* transition state for gas-phase ligand exchange between WOF₄ and Al(C₂H₅)₃ to give WO(C₂H₅)F₃ and Al(C₂H₅)₂F, S = 0 pathway, step 1 of 2: ωB97X-D3(BJ) r(Al–F) for the bond made in the reaction 2.03 angstrom, Mayer bond order (MBO) of the Al–F bond created during the reaction 0.27
* uncovered (110) face of tungsten, band of the scissor of CH2 bonded to C and Ru (mixed with the C-C stretch of CH2 bonded to C and Ru; 2 modes per cell) at the reacting site after the step Ru(dmbd)(CO)3 → Ru(dmbd)(CO)2* + CO* (dmbd = 2,3-dimethylbutadiene), computational cell 1.1 nm² in area: rev-vdW-DF2 (remark: not checked against measurements; the product may have lower forms) infrared band strength per cell for out-of-plane polarisation 0.5 km/mol
* gas-phase dissociative ionization e⁻ + SnCl3(SMe) → SnCl3 + SMe⁺ (rearranged) + 2 e⁻: PBE0-D3(BJ)//ωB97X-D3(BJ) (remark: not checked against measurements) thermodynamic threshold (T = 0 K) 10.67 eV
* Si (Fd-3m), interstitial Zn at the perfect screw dislocation, Burgers vector 1/2⟨110⟩, line along ⟨110⟩, core structure: glide set, reconstructed with a double period, one defect per 15.4 Å of line: DFT-r2SCAN (remark: this method missed its lab check; the clean core has a lower form, which was corrected for) defect–dislocation interaction energy, attraction counted as positive, Fermi energy 0.21 eV above the valence band edge 1.16 eV, defect–dislocation interaction energy, attraction counted as positive, Fermi energy 0.57 eV above the valence band edge 1.35 eV
* [TeO₂(C₆H₄O₂)(OH)₂]²⁻ in aqueous solution, octahedral, singlet, ligand bound by 2 phenolic O; ligand, in any protonation state: catecholate: ωB97M-V/SMD//B3LYP-D4 with no outer waters lowest Wiberg bond order from Te to the ligand's phenolic O 0.41, highest Wiberg bond order from Te to the ligand's phenolic O 0.43, minimum Wiberg index of the Te=O bonds 0.88, highest WBI among the Te–oxo bonds 0.89, Wiberg bond order of the Te–hydroxide bond 0.51
* rutile TiO2 with 2 La for Ti and 1 O vacancy in 16 formula units, lowest arrangement found, stress-free, space group P1, the ideal rutile cell's axes a ≤ b: DFT (LDA) (remark: the same calculation in r2SCAN+rVV10 missed its lab check; the rutile cell is partly reconstructed; the rutile cell can't hold a distortion that may lower it; the cell is polar, so this may be a frozen ferroelectric's response; undoped rutile TiO2 comes out much too soft) c-axis soft-mode frequency 48 cm⁻¹, soft-mode dielectric strength normalised to the sum over all polar phonons (E ∥ a) 0.13, soft-mode fraction of the ionic dielectric tensor component ε_ion,bb 0.19, soft-mode dielectric strength normalised to the sum over all polar phonons (E ∥ c) 0.27
* OH⁻-mediated Si–O bond scission in aqueous SiF₃-OTi(OH)₃ (a molecular model of titanium silicate), 3 additional explicit water molecules, 1 M etchant, associative mechanism: ωB97M-V/SMD//B3LYP-D4 (remark: this method missed its lab check; the change with temperature is unreliable; the metal has fewer neighbors than in many solids, so may react far more easily than its film; the metal may hold too few waters; forms with a further bridge, which can be much lower, were left out) activation free energy at 80 °C (largest rise from the reactants or any earlier minimum) 51.5 kJ/mol, decadic logarithm of the Eyring–Polanyi rate per bond in s⁻¹ at 80 °C with etchant at 1 mol dm⁻³ 5.2
* exchange reaction W(CH₃)Cl₄(g) + Al(CH₃)₃(g) → W(CH₃)₂Cl₃(g) + Al(CH₃)₂Cl(g): collision theory for hard spheres 5 Å across (remark: not checked against measurements; no saddle was found, and the real rate may be far lower) log10 of an upper limit on the rate constant (cm³ molecule⁻¹ s⁻¹) at 100 °C in the high-pressure limit -9.5, log10 of an upper limit on the rate constant (cm³ molecule⁻¹ s⁻¹) at 200 °C in the high-pressure limit -9.5, log10 of an upper limit on the rate constant (cm³ molecule⁻¹ s⁻¹) at 300 °C in the high-pressure limit -9.5, log10 of an upper limit on the rate constant (cm³ molecule⁻¹ s⁻¹) at 400 °C in the high-pressure limit -9.4
* amorphous phase of In-Ga-Zn-O with 3:2:1 cation stoichiometry, O atom (bonded to 2 Ga and 1 Zn; 3.43 Å from the defect) at interstitial H (charge -1; as a hydroxyl; nearest metals Ga at 2.5 Å, Ga at 2.6 Å, Ga at 2.6 Å, In at 2.8 Å and In at 2.8 Å): DFT-r2SCAN (remark: such values missed their lab check; a learned potential made the glass; it may ionize in a larger cell; metals trap two of the electrons, and in HSE06 such forms are almost never as stable as charge +1; includes a lasting rearrangement of the glass; the sign means little, as η is near 1) ¹⁷O quadrupolar coupling constant C_Q 4.70 MHz, electric field gradient asymmetry parameter 0.94
* IrAl (Pm-3m), I trapped at a vacancy of Al: PBEsol on rescaled r²SCAN geometries (remark: not checked against measurements; the real crystal is probably full of vacancies, unlike this ideal one; the small cell strains the interstitial, raising its energy) base-10 logarithm of the number of vacancies per host atom needed to bind half of the iodine atoms at 100 °C -99.8, base-10 logarithm of the number of vacancies per host atom needed to bind half of the iodine atoms at 400 °C -55.2, base-10 logarithm of the number of vacancies per host atom needed to bind half of the iodine atoms at 800 °C -34.5
* bare W₂N(001) crystallizing in the tetragonal β-Mo₂N type, ordered monolayer of the carboxylic acid C5H10O2 (R-COOH → RCOO* + ½ H2, R = butyl): optB88-vdW on rev-vdW-DF2 geometries (remark: this kind of calculation missed its lab check) optimal packing density in terms of energy per molecule, comparing 3.64 and 5.46 3.64 molecules/nm²
* the gas-phase protolysis MoCl3F3 + HCl → MoCl4F2 + HF: PW6B95-D3(BJ)//ωB97X-D3(BJ) (remark: the same calculation in ωB97M-V missed its lab check on transition metals' reaction enthalpies) enthalpy of reaction at 298 K 13.0 kJ/mol
* reaction Ti(N(CH3)2)2Cl2* → Ti(N(CH3)2)2Cl* + Cl* on Al-terminated Al3Ti(110) precovered with 2.9 N(CH3)2 per nm², slab area 1.4 × 10⁻¹⁴ cm² per cell: optB88-vdW//rev-vdW-DF2 (remark: the same calculation in rev-vdW-DF2 missed its lab check on clean surfaces' barriers; the barrier may be too high, as the path starts above the reactants' lowest state; the program warned about an electronic state; the layer rearranges into a higher form than its reference, and a lower one may exist) saddle-point energy with respect to the gaseous reactant -0.27 eV, transition-state energy relative to that on the clean surface, both referenced to the gas phase 1.44 eV
* amorphous phase of In-Ga-Zn-O with 1:1:4 cation stoichiometry, O atom (bonded to 2 Ga and 1 Zn at 1.84 to 2.00 Å), sample 5, generated by quenching, no defect introduced: DFT-r2SCAN (remark: such values missed their lab check; a learned potential made the glass) ¹⁷O quadrupolar coupling constant C_Q 4.42 MHz, electric field gradient asymmetry parameter 0.46
* indium zinc oxide (amorphous, 1 In per 2 Zn), O atom (bonded to 4 Zn; 2.91 Å from the defect) at an O vacancy holding two H (charge 0; as two H on metals; the missing O was bonded to 1 In and 3 Zn; nearest metals Zn at 1.8 Å, In at 1.8 Å, Zn at 2.2 Å, Zn at 2.7 Å and In at 3.2 Å): HSE06 on r²SCAN geometries (remark: such values missed their lab check; a learned potential made the glass) ¹⁷O quadrupolar coupling constant C_Q 1.63 MHz
* MoN (No. 62), Oᵢ migration, host N pushed off its site and replaced by O in the relaxed initial state: DFT-r2SCAN (remark: not checked against measurements; the lowest interstitial has a host atom off its site, which may take a high barrier to reach; in the undisturbed crystal it would dissolve less, bind to vacancies much more strongly and perhaps move faster; the small cell strains the saddle, raising its energy; one hop wasn't confirmed by a DFT saddle, so a barrier may be higher; a lower path may have been missed; reaching this path from the most stable site may cost more) Em along [010] (no ZPE) 2.57 eV, migration energy Em along [010] including zero-point energy 2.58 eV